Simulation summary

[DFT-LDA] Li2VNbO6 (R-3): electron effective mass = 0.55 m_e